Computed values

Formula; Symmetry; System; Functional; Remark; Result
GaAlSb₂; P4̄m2, no. 115; Ru at an interstitial site, atomically ordered alloy; G0W0 from r2SCAN + r2SCAN+rVV10 relaxation energies; "a lower state may be missing; spin-orbit coupling matters here, and is left out; less sure for a partly filled d or f shell; a charge may not be stable; not converged with the cell's size; not checked against measurements"; (2+/+) charge transition level above the VBM 0.12 eV
alpha-quartz GeO₂; P3₁21, no. 152; N incorporated on the O sublattice complexed with N incorporated on the O sublattice, ground-state configuration in each charge state; DD-r2SCAN; not checked against measurements; "(+/0) charge transition level above the VBM 4.34 eV; dε(+1/0)/dP, referenced to the VBM 21 meV/GPa; pressure coefficient of EC − ε(+1/0) 26 meV/GPa"
InAlP₂; P4̄m2, no. 115; Sn incorporated on the P sublattice; DD-RSH-CAM; this method missed its lab check; "(+/0) charge transition level above the VBM 0.59 eV; (+/0) charge transition level below the CBM 1.78 eV; (0/-) charge transition level above the VBM 1.02 eV; (0/-) charge transition level below the CBM 1.36 eV"
Si2CN4; Aea2; Ru on C's site; HSE06; "less sure for a partly filled d or f shell; the host's gap may be too narrow"; "(+/0) charge transition level above the VBM 1.97 eV; (+/0) charge transition level below the CBM 3.81 eV; (0/-) charge transition level above the VBM 2.83 eV; (0/-) charge transition level below the CBM 2.95 eV"
Si on Sn's site in free-standing monolayer SnO; -; -; r2SCAN+rVV10; "the same atoms are lower as another defect; an unsure charge correction; such values missed their lab check"; "(-/2-) charge transition level above the VBM 3.55 eV; (-/2-) charge transition level below the CBM -0.13 eV; absolute (-1/-2) transition level (vacuum level = 0) -2.30 eV"
bixbyite Y₂O₃; -; Co at an interstitial site; DD-RSH-CAM; "a lower state may be missing; less sure for a partly filled d or f shell; the host's gap may be too wide; this method missed its lab check"; "(3+/2+) charge transition level above the VBM 1.35 eV; (3+/2+) charge transition level below the CBM 5.73 eV; (2+/+) charge transition level above the VBM 4.89 eV; (2+/+) charge transition level below the CBM 2.19 eV"
rhombohedral Sb₂Te₃; R3̄m, no. 166; Re incorporated on the Sb sublattice; HSE06; "an unsure finite-size correction; spin-orbit coupling matters here, and is left out; less sure for a partly filled d or f shell; a charge may not be stable; this method missed its lab check"; "(0/-) charge transition level above the VBM 0.45 eV; (0/-) charge transition level below the CBM 0.02 eV"
substitutional Ti at the Mo site in a freestanding 2H-MoS₂ monolayer under a compressive biaxial strain of 2%; -; -; r2SCAN+rVV10; such values missed their lab check; "(-/2-) charge transition level above the VBM 1.66 eV; (-/2-) charge transition level below the CBM 0.37 eV; absolute (-1/-2) transition level (vacuum level = 0) -4.45 eV"
ZnInGaO₄; R3m, no. 160; N incorporated on the O sublattice, site 3a, first coordination shell 3 × Ga, average site–Ga distance 1.91 Å; HSE06; "not converged with the cell's size; a charge may not be stable; the host's gap may be too narrow; not checked against measurements"; (+/0) charge transition level above the VBM 0.09 eV
diamond cubic Si; Fd-3m; S on Si's site next to a vacancy of Si, in its lowest form at each charge; DD-r2SCAN; the spin is unsure; "(0/-) charge transition level above the VBM 1.00 eV; dε(0/-1)/dP, referenced to the VBM 25 meV/GPa; pressure coefficient of EC − ε(0/-1) -42 meV/GPa"
MgZnO₂; Pmc2₁, no. 26; Cl at an interstitial site, atomically ordered alloy; r2SCAN with HSE06 band edges; "a lower state may be missing; a charge may not be stable; the host's gap may be too narrow; the carriers probably lie mostly on the host's atoms; the guest may have taken a host atom's site"; "(+/0) charge transition level above the VBM 2.28 eV; (+/0) charge transition level below the CBM 1.58 eV; (0/-) charge transition level above the VBM 2.34 eV; (0/-) charge transition level below the CBM 1.52 eV"
monoclinic HfO₂; -; Si incorporated on the Hf sublattice complexed with W incorporated on the Hf sublattice, total spin moment of 1 μB in the -1 charge state and 2 μB in the -2 charge state, with a metastable structure in the -1 charge state; DD-r2SCAN; may be a broken-symmetry spin state; "(-/2-) charge transition level above the VBM 5.20 eV; (-/2-) charge transition level below the CBM 1.38 eV"
c-In₂O₃; -; Mg incorporated on the In sublattice complexed with Zr incorporated on the In sublattice, ground-state configuration in each charge state; HSEsol; not checked against measurements; "(+/0) charge transition level above the VBM 0.32 eV; dε(+1/0)/dP, referenced to the VBM -7 meV/GPa; pressure coefficient of EC − ε(+1/0) 41 meV/GPa"
Mg3CdTe4; P-43m; Na on Mg's site, an ordered alloy; HSE06; "spin-orbit coupling matters here, and is left out; a lower state may be missing; the host's gap may be too narrow; not checked against measurements"; "(+/-) charge transition level above the VBM 0.38 eV; (+/-) charge transition level below the CBM 2.37 eV"
4H-SiC; -; Sc incorporated on the Si sublattice complexed with Si on the C site, ground-state configuration in each charge state; r2SCAN; "its two charges lie on unlike sites or axes; not checked against measurements"; "(3+/+) charge transition level above the VBM 0.54 eV; dε(+3/+1)/dP, referenced to the VBM 21 meV/GPa; pressure coefficient of EC − ε(+3/+1) -19 meV/GPa"
AlAs; -; Al on the As site, M_tot = 2 μ_B at q = 0, M_tot = 1 μ_B at q = -1; r2SCAN; this method missed its lab check; "(0/-) charge transition level above the VBM 0.97 eV; (0/-) charge transition level below the CBM 0.84 eV"